ωB97M-V//ωB97X-D3(BJ) gives the gas-phase dissociative electron attachment e⁻ + 4-MeC6H4NH2 → C7H8N (SMILES Cc1ccc([NH])cc1) + H⁻ (parent molecule: 4-methylaniline) (remark: not checked against measurements) a thermochemical threshold Eth(0 K) of 3.07 eV.